Simulation summary

## Ag<sub>5</sub>SF<sub>5</sub> in C2/m, no. 12
r²SCAN results
principal EFG component V<sub>zz</sub> at the S site: -7.65 ×10²¹ V/m²
sulfur electric field gradient (EFG) asymmetry parameter: 0.64
abs(C<sub>Q</sub>) for S: 12.8 MHz
highest ν<sub>NQR</sub>(S): 6.83 MHz

## InSb<sub>3</sub>S<sub>6</sub> in Cmc2<sub>1</sub>, no. 36
r²SCAN+rVV10 results
principal EFG component V<sub>zz</sub> at the In site: 8.57 ×10²¹ V/m²
indium electric field gradient (EFG) asymmetry parameter: 0.83
abs(C<sub>Q</sub>) for In: 160 MHz
highest ν<sub>NQR</sub>(In): 25.1 MHz

## Sn<sub>2</sub>Ni<sub>3</sub>CuS<sub>8</sub> in Imm2, no. 44
r²SCAN results
principal EFG component V<sub>zz</sub> at the Cu site: 1.68 ×10²¹ V/m²
copper electric field gradient (EFG) asymmetry parameter: 0.69
abs(C<sub>Q</sub>) for Cu: 8.95 MHz
highest ν<sub>NQR</sub>(Cu): 4.82 MHz
principal EFG component V<sub>zz</sub> at the Sn site: -3.85 ×10²¹ V/m²
tin electric field gradient (EFG) asymmetry parameter: 0.03

## RhCo<sub>2</sub>ScB in P4/mmm, no. 123
r²SCAN results
principal EFG component V<sub>zz</sub> at the Sc site: 1.24 ×10²¹ V/m²
scandium electric field gradient (EFG) asymmetry parameter: 0.00
abs(C<sub>Q</sub>) for Sc: 6.58 MHz
highest ν<sub>NQR</sub>(Sc): 1.41 MHz
principal EFG component V<sub>zz</sub> at the Co site: -7.11 ×10²¹ V/m²
cobalt electric field gradient (EFG) asymmetry parameter: 0.05

## MoBr<sub>2</sub>Cl in Pmmn, no. 59
r²SCAN+U+rVV10 results
principal EFG component V<sub>zz</sub> at the Mo site: -1.03 ×10²¹ V/m²
molybdenum electric field gradient (EFG) asymmetry parameter: 0.63
abs(C<sub>Q</sub>) for Mo: 0.546 MHz
highest ν<sub>NQR</sub>(Mo): 0.153 MHz
principal EFG component V<sub>zz</sub> at the Cl site: -12.9 ×10²¹ V/m²
chlorine electric field gradient (EFG) asymmetry parameter: 0.08

## Sn<sub>2</sub>La<sub>4</sub>Si in C2/m, no. 12
r²SCAN results
principal EFG component V<sub>zz</sub> at the Sn site: 20.2 ×10²¹ V/m²
tin electric field gradient (EFG) asymmetry parameter: 0.26
principal EFG component V<sub>zz</sub> at the Si site: 3.28 ×10²¹ V/m²
silicon electric field gradient (EFG) asymmetry parameter: 0.06

## AuPd<sub>2</sub>Zr in I4/mmm, no. 139
r²SCAN results
principal EFG component V<sub>zz</sub> at the Zr site: -2.06 ×10²¹ V/m²
zirconium electric field gradient (EFG) asymmetry parameter: 0.00
abs(C<sub>Q</sub>) for Zr: 8.77 MHz
highest ν<sub>NQR</sub>(Zr): 2.63 MHz
principal EFG component V<sub>zz</sub> at the Pd site: 1.65 ×10²¹ V/m²
palladium electric field gradient (EFG) asymmetry parameter: 0.00

## TlAs<sub>4</sub>O<sub>6</sub>Br in P6/mmm, no. 191
r²SCAN+rVV10 results
principal EFG component V<sub>zz</sub> at the O site: 9.99 ×10²¹ V/m²
oxygen electric field gradient (EFG) asymmetry parameter: 0.87
abs(C<sub>Q</sub>) for O: 6.19 MHz
highest ν<sub>NQR</sub>(O): 1.67 MHz
principal EFG component V<sub>zz</sub> at the Br site: 1.07 ×10²¹ V/m²
bromine electric field gradient (EFG) asymmetry parameter: 0.00

## Ag<sub>4</sub>Cl<sub>3</sub>F in Pmmn, no. 59
r²SCAN results
principal EFG component V<sub>zz</sub> at the F site: -3.43 ×10²¹ V/m²
fluorine electric field gradient (EFG) asymmetry parameter: 0.67

## FeMoHf in Imma, no. 74
r²SCAN results
principal EFG component V<sub>zz</sub> at the Hf site: 4.86 ×10²¹ V/m²
hafnium electric field gradient (EFG) asymmetry parameter: 0.68
abs(C<sub>Q</sub>) for Hf: 396 MHz
highest ν<sub>NQR</sub>(Hf): 80.7 MHz
principal EFG component V<sub>zz</sub> at the Mo site: -4.18 ×10²¹ V/m²
molybdenum electric field gradient (EFG) asymmetry parameter: 0.54

## MnAgCeF<sub>6</sub> in P-31c, no. 163
r²SCAN+U results
principal EFG component V<sub>zz</sub> at the F site: -3.63 ×10²¹ V/m²
fluorine electric field gradient (EFG) asymmetry parameter: 0.87

## Ti<sub>4</sub>InN<sub>3</sub> in P6<sub>3</sub>/mmc, no. 194
r²SCAN results
principal EFG component V<sub>zz</sub> at the In site: -20.7 ×10²¹ V/m²
indium electric field gradient (EFG) asymmetry parameter: 0.00
abs(C<sub>Q</sub>) for In: 386 MHz
highest ν<sub>NQR</sub>(In): 64.3 MHz

## SnHg<sub>2</sub>F<sub>8</sub> in C2/m, no. 12
r²SCAN results
principal EFG component V<sub>zz</sub> at the Sn site: -3.67 ×10²¹ V/m²
tin electric field gradient (EFG) asymmetry parameter: 0.09

## Sr2CaSbO6 in C2/m
r²SCAN results
principal EFG component V<sub>zz</sub> at the Sr site: -4.20 ×10²¹ V/m²
strontium electric field gradient (EFG) asymmetry parameter: 0.47
abs(C<sub>Q</sub>) for Sr: 31.0 MHz
highest ν<sub>NQR</sub>(Sr): 5.07 MHz
principal EFG component V<sub>zz</sub> at the Ca site: -1.11 ×10²¹ V/m²
calcium electric field gradient (EFG) asymmetry parameter: 0.35

## InSrBa<sub>2</sub> in I-4, no. 82
r²SCAN results
principal EFG component V<sub>zz</sub> at the Sr site: 4.31 ×10²¹ V/m²
strontium electric field gradient (EFG) asymmetry parameter: 0.91
abs(C<sub>Q</sub>) for Sr: 31.8 MHz
highest ν<sub>NQR</sub>(Sr): 4.93 MHz
principal EFG component V<sub>zz</sub> at the In site: 5.03 ×10²¹ V/m²
indium electric field gradient (EFG) asymmetry parameter: 0.42

## GaSr<sub>5</sub>Si<sub>2</sub> in I4/mcm, no. 140
r²SCAN results
principal EFG component V<sub>zz</sub> at the Ga site: -6.74 ×10²¹ V/m²
gallium electric field gradient (EFG) asymmetry parameter: 0.00
abs(C<sub>Q</sub>) for Ga: 27.9 MHz
highest ν<sub>NQR</sub>(Ga): 13.9 MHz
principal EFG component V<sub>zz</sub> at the Si site: 2.46 ×10²¹ V/m²
silicon electric field gradient (EFG) asymmetry parameter: 0.62